Calculated properties

When a single O atom inserted into amorphous Ni55W45 (mean over cells, at the highest saddle of the easiest endless path) is calculated with r²SCAN (remark: a learned potential made the glass), the distance from O to the nearest host atom is 1.90 Å and the O coordination number is 5.